First-principles data

Zn on Ta's site in amorphous Ta50C25N25, mean over sites by PBEsol on r²SCAN geometries (remark: not checked against measurements; a learned potential made the glass; only 2 sites gave a value; sites were chosen for an easy hop of the host's atom) -> energy barrier for hopping into an adjacent Ta vacancy 0.08 eV
α-quartz SiO2 (P3221), As on Si's site next to Mg on Si's site, in its lowest form at each charge by HSE (remark: not checked against measurements) -> variation in defect formation energy with Fermi level at the top of the valence band, charge state -1, isotropic volume change of -1.5% 39 meV, variation in defect formation energy with Fermi level at the top of the valence band, charge state -1, isotropic volume change of +1.5% -38 meV, formation energy at -2% (001) biaxial strain relative to the unstrained crystal, charge state -1, Fermi level at the valence band maximum 120 meV, formation energy at +2% (001) biaxial strain relative to the unstrained crystal, charge state -1, Fermi level at the valence band maximum -131 meV, strain-induced shift in formation energy for the lowest-energy defect orientation, uniaxial stress along [100], -1% strain, q = -1, E<sub>F</sub> = E<sub>VBM</sub> -13 meV, strain-induced shift in formation energy for the lowest-energy defect orientation, uniaxial stress along [100], +1% strain, q = -1, E<sub>F</sub> = E<sub>VBM</sub> -68 meV
silicon carbide (P6<sub>3</sub>mc), interstitial N at the core of the basal 90° Shockley partial dislocation with Si core atoms, 4H polytype, Burgers vector 1/3⟨1-100⟩, line along ⟨11-20⟩, glide plane (0001), core structure: glide set, with the single-period reconstruction, one defect per 12.3 Å of line by HSE06 on r²SCAN geometries (remark: not checked against measurements) -> equilibrium charge state q at the dislocation core for E<sub>F</sub> = E<sub>VBM</sub> + E<sub>g</sub>/2 0.00 e, stable q (bulk site, E<sub>F</sub> − E<sub>V</sub> = E<sub>g</sub>/2) 0.00 e, ε(+1/0) − E<sub>VBM</sub>,bulk at the core 1.44 eV, ε(0/-1) − E<sub>VBM</sub>,bulk at the core 1.91 eV, bulk defect level (+3/+1) above E<sub>v</sub> 0.67 eV, bulk defect level (+1/0) above E<sub>v</sub> 0.96 eV
silver adatom on rhodium (111) by transition-state theory on PBEsol (remark: the same calculation in r2SCAN+rVV10 missed its lab check on barriers) -> rate constant k<sub>hop</sub>(25 °C) per path, easiest direction 3.6e+10 s⁻¹
SiCl<sub>3</sub> + GeH<sub>3</sub>Cl abstraction channel of the gas-phase SiCl<sub>4</sub> + GeH<sub>3</sub> reaction by CCSD(T)//ωB97X-D3(BJ) (remark: the same calculation in ωB97M-V missed its lab check on activation energies; its basis overbinds saddles with such heavy atoms, so the barrier is probably too low) -> activation enthalpy ΔH‡ at 298 K for the doublet pathway from isolated reactants 90.4 kJ mol⁻¹
outward diffusion of P at the Si-terminated IrSi(011) surface, axes b < a < c, 1.3 P atoms/nm², from its most stable site 2.15 to 4.3 Å deep to that up to 2.15 Å deep by RPBE + harmonic transition-state theory on rescaled rev-vdW-DF2 geometries and vibrations (remark: not checked against measurements; a whole plane shifted sideways, so it may depend on the slab's size; the saddle leads to a state with a displaced host atom) -> base-10 logarithm of the rate constant in s⁻¹ at 200 °C 3.7, base-10 logarithm of the rate constant in s⁻¹ at 300 °C 5.3, base-10 logarithm of the rate constant in s⁻¹ at 400 °C 6.5
amorphous ternary oxide containing gallium and zinc in a mole ratio of 1 to 2, O atom (neighbours Zn at 1.94 Å (which has 4 O), Ga at 1.95 Å (5 O), Zn at 2.00 Å (5 O), Zn at 2.06 Å (5 O)), no defects, quench #3, broadening = 1 eV, energy calibrated to expt. ZnO peak by LAK with a full core hole on r²SCAN geometries (remark: such values missed their lab check; a learned potential made the glass) -> oxygen K-edge XAS onset (0.25 Mb cross-section threshold) 532.34 eV, absorption-weighted mean photon energy ⟨E⟩ at the O K edge from 528 to 548 eV 538.84 eV, O K-edge XAS peak position (1st of 2 peaks) 534.9 eV, energy of the 2nd of 2 peaks in the O K-edge XANES 540.9 eV
the reaction CH2C* → CHC* + H* on Ir(100) by harmonic transition-state theory on rev-vdW-DF2 (remark: this method missed its lab check on barriers) -> log10 of the forward rate coefficient in s⁻¹ at 200 °C 9.7, log10 of the forward rate coefficient in s⁻¹ at 300 °C 10.2, log10 of the forward rate coefficient in s⁻¹ at 400 °C 10.6, log10 of the reverse reaction rate per site in s⁻¹ at unit coverages and 300 °C 6.2